Computed values

crystal	space group	theory	photon energy hν at the 1 per micron onset of direct absorption [eV]	calculated E$_{onset}$ − E$_g$ [eV]	photon energy hν at the 10 per micron onset of direct absorption [eV]	α$_{direct}$ at λ = 589 nm [per μm]	η$_{max}$ of an ideal 0.5 μm thick solar cell (direct transitions only) [%]
BaH$_2$S$_8$	P-1, #2	r2SCAN+rVV10 shifted to the HSE06 gap	3.16	0.20	3.61	0.00	2.8